tetragonal AlCo2Ni (P4/mmm, no. 123) by RPA@PBEsol (remark: doubtful: it includes the strain energy of another functional's geometry) -> formation energy -0.22 eV per atom
TiNb2Si2 (P4/mbm) by SOGGA11 -> formation energy -0.69 eV per atom
triclinic KAgCdSeS (P-1, no. 2) by PET-MAD-S 1.6 (machine-learned potential) -> volume 27.9 Å³ per atom
Ti2As (P4/nmm) by mBEEF -> formation energy -0.89 eV per atom
trigonal ordered Sc0.5In0.5N (P3m1, no. 156), under uniaxial strain of -3% in the [1-100] direction by hybrid DFT (HSE06) -> calculated smallest direct gap 2.344 eV
GeSi7C2 (R3m), at 2 GPa by HSE12s -> calculated band gap 0.00 eV
hexagonal Hf3CN2 (P-62m, no. 189) by WC (remark: doubtful: it includes the strain energy of another functional's geometry) -> formation energy -1.09 eV per atom
rhombohedral ScSnSbTe4 (R3m, no. 160) by HSEsol -> calculated smallest direct gap 0.690 eV
hexagonal zirconium(III) nitride (P-62m, no. 189) by hybrid DFT (HSE06) -> lowest optical phonon at the zone centre (negative if imaginary) 133.5 cm⁻¹
tetragonal Cs2Sr2BiAs (P4mm, no. 99) by DFT-PBEsol -> lowest optical phonon at the zone centre (negative if imaginary) 23.88 cm⁻¹
Fe3Ni3Ga2 (Fmmm) by DFT-PBEsol (remark: doubtful: it relaxed to a cell whose proportions differ from the given one's by over 8%) -> bulk modulus 194 GPa
tetragonal ordered AlAs0.5Sb0.5 (P-4m2, no. 115), under uniaxial strain of -0.5% in the [110] direction by PBEsol+D3(BJ) -> volume 25.1 Å³ per atom